compound; symmetry; system; method; result
BeCd2O3 (beryllium cadmium oxide); Imm2, orthorhombic; -2.4% biaxial strain in the (001) plane; r2SCAN; lowest optical phonon at the zone centre (negative if imaginary) 56.11 cm⁻¹
HgZn3S3Te; R3m, rhombohedral; -1.6% uniaxial strain along [1-100]; r2SCAN; "lattice constant c 40.34 Å; density 5.637 g/cm³; mean distance to the nearest neighbour 2.405 Å; shortest distance from Hg to its first shell of neighbours 2.498 Å; mean transverse strain 0.430 %"
intermetallic MoNi; Pmma, orthorhombic; -; PBEsol; volume 12.7 Å³ per atom
intermetallic TaRh2; Cmmm, orthorhombic; +0.8% biaxial strain in the (001) plane; HSE06; calculated band gap 0.00 eV